1. loss of SiH3 from Ge(SiH3)4 to give Ge(SiH3)3 in the gas phase: r2SCAN-D4//ωB97X-D3(BJ) (remark: not checked against measurements) bond dissociation energy at 0 K 2.79 eV
2. removal of one iodine atom from an isolated CFI2 molecule to leave CFI: ωB97M-V//ωB97X-D3(BJ) (remark: not checked against measurements) bond dissociation energy at 0 K 1.33 eV
3. loss of NO from Co(CO)2(NO) to give Co(CO)2 in the gas phase: r2SCAN-D4//ωB97X-D3(BJ) (remark: not checked against measurements; the double hybrid and the other functionals disagree) bond dissociation energy at 0 K 2.44 eV
4. gas-phase dissociation AlH2(NHMe) → AlH(NHMe) + H: PBE0-D3(BJ)//ωB97X-D3(BJ) (remark: not checked against measurements) bond dissociation energy at 0 K 3.43 eV
5. gas-phase dissociation GaMe(OH) → Ga(OH) + CH3: r2SCAN-D4//ωB97X-D3(BJ) (remark: not checked against measurements) bond dissociation energy at 0 K 0.92 eV
6. gas-phase dissociation SiCpMe → SiMe + Cp: r2SCAN-D4//ωB97X-D3(BJ) (remark: not checked against measurements) bond dissociation energy at 0 K 2.92 eV
7. removal of one bromine atom from an isolated CBr2I2 molecule to leave CBrI2: PBE0-D3(BJ)//ωB97X-D3(BJ) (remark: not checked against measurements) bond dissociation energy at 0 K 2.11 eV
8. the gas-phase dissociation LaF3 → LaF2 + F: CCSD(T)//ωB97X-D3(BJ) (remark: not checked against measurements) bond dissociation energy at 0 K 6.66 eV
9. gas-phase dissociation Si(NMe2)2(OiPr) → Si(NMe2)2 + OiPr: PBE0-D3(BJ)//ωB97X-D3(BJ) (remark: not checked against measurements) bond dissociation energy at 0 K 2.96 eV
10. loss of NH2 from SiF(NH2)2 to give SiF(NH2) in the gas phase: r2SCAN-D4//ωB97X-D3(BJ) (remark: not checked against measurements) bond dissociation energy at 0 K 2.62 eV
11. removal of one chlorine atom from an isolated ZrH3Cl molecule to leave ZrH3: ωB97M-V//ωB97X-D3(BJ) (remark: not checked against measurements) bond dissociation energy at 0 K 5.27 eV
12. gas-phase dissociation Hf(CF3)(OMe)3 → Hf(OMe)3 + CF3: PBE0-D3(BJ)//ωB97X-D3(BJ) (remark: not checked against measurements) bond dissociation energy at 0 K 3.33 eV
13. the gas-phase dissociation WCp(CO)2(NO) → W(CO)2(NO) + Cp: B2GP-PLYP-D3(BJ)//ωB97X-D3(BJ) (remark: not checked against measurements; spin-contaminated) bond dissociation energy at 0 K 6.21 eV
14. removal of one hydrogen atom from an isolated TaHF molecule to leave TaF: ωB97M-V//ωB97X-D3(BJ) (remark: not checked against measurements; a ground state's spin is unsure) bond dissociation energy at 0 K 2.68 eV
15. gas-phase dissociation Zn(OtBu)2 → Zn(OtBu) + OtBu: B2GP-PLYP-D3(BJ)//ωB97X-D3(BJ) (remark: not checked against measurements) bond dissociation energy at 0 K 3.77 eV
16. removal of one fluorine atom from an isolated SnHF2 molecule to leave SnHF: CCSD(T)//ωB97X-D3(BJ) (remark: not checked against measurements) bond dissociation energy at 0 K 3.48 eV